DFT results

Calculations on a sheet of TaMoSe4 in Cm (5 layers) with r2SCAN+rVV10 yield a vacuum work function of 5.7 eV.